1. glassy InGaZnO₄, O atom (bonded to 1 In, 1 Ga and 1 Zn at 1.84 to 2.09 Å), quenched structure 2, no defects: r²SCAN with semicore states (remark: such values missed their lab check; a learned potential made the glass) quadrupole coupling C_Q of ¹⁷O 3.94 MHz